{"formula": "Mg2NiGa3", "sg": "R-3m", "xc": "BEEF-vdW", "remark": "doubtful: it includes the strain energy of another functional's geometry", "E_f [eV/atom]": -0.19}